Calculated properties

[r²SCAN] InIrRhTi (I-4m2): electron-phonon resistivity at 300 K = 14 uOhm cm
[GGA-PBEsol] HfScZn4 (P4/mmm): electron-phonon resistivity at 300 K = 18 uOhm cm
[GGA-PBEsol] niobium-tin (Pm-3n), same cell size and shape as Mo3Sn (remark: doubtful): electron-phonon resistivity at 300 K = 126 uOhm cm; vs lab value: unstrained Nb3Sn (Pm-3n): resistivity 80 μΩ cm (273 K)
[r²SCAN] AuLaSi (Pmmm), same cell size and shape as LaZnSi: electron-phonon resistivity at 300 K = 38 uOhm cm
[GGA-PBEsol] AlMg6Sn (P4/mmm): electron-phonon resistivity at 300 K = 8 uOhm cm
[GGA-PBEsol] Ir2NiSi6 (P-3m1), same cell size and shape as Co2NiSi6: electron-phonon resistivity at 300 K = 19 uOhm cm
[GGA-PBEsol] Ge2LaPdSi (I4mm): electron-phonon resistivity at 300 K = 16 uOhm cm
[GGA-PBEsol] rocksalt zirconium nitride, uniaxial strain ε = -1.5% along [111]: electron-phonon resistivity at 300 K = 11 uOhm cm; vs lab value: unstrained ZrN (Fm-3m): resistivity 20 μΩ cm (ceramic)
[r²SCAN] LaPtGe (I41md): electron-phonon resistivity at 300 K = 124 uOhm cm
[GGA-PBEsol] YGa2Si2 (P-3m1): electron-phonon resistivity at 300 K = 16 uOhm cm
[r²SCAN] C2HfNb (R-3m), +3% biaxial strain parallel to (11-20): electron-phonon resistivity at 300 K = 32 uOhm cm
[r²SCAN] NbVRuC (P-6m2): electron-phonon resistivity at 300 K = 60 uOhm cm
[GGA-PBEsol] AgAu2In (I4/mmm): electron-phonon resistivity at 300 K = 8 uOhm cm
[r²SCAN] C4Nb3W (P-6m2): electron-phonon resistivity at 300 K = 57 uOhm cm
[GGA-PBEsol] Cu3TiZn4 (P4/mmm): electron-phonon resistivity at 300 K = 22 uOhm cm
[GGA-PBEsol] Mo2TaTi (C2/m), same cell size and shape as TaWMo2: electron-phonon resistivity at 300 K = 15 uOhm cm
[GGA-PBEsol] Ge2LaMgRh (I-4m2): electron-phonon resistivity at 300 K = 26 uOhm cm
[r²SCAN] GeInNi (F-43m): electron-phonon resistivity at 300 K = 11 uOhm cm
[GGA-PBEsol] Ca2Cu3Y (P4/mmm), same cell size and shape as Ca2YZn3: electron-phonon resistivity at 300 K = 28 uOhm cm
[GGA-PBEsol] Y2Lu2O (P4/mmm): electron-phonon resistivity at 300 K = 53 uOhm cm
[r²SCAN] Al3Cu (Pm-3n): electron-phonon resistivity at 300 K = 15 uOhm cm
[r²SCAN] AuNb3 (Cmmm): electron-phonon resistivity at 300 K = 19 uOhm cm
[r²SCAN] RhAl3 (Cmcm): electron-phonon resistivity at 300 K = 12 uOhm cm
[GGA-PBEsol] TiTa2Nb3N6 (P3m1): electron-phonon resistivity at 300 K = 38 uOhm cm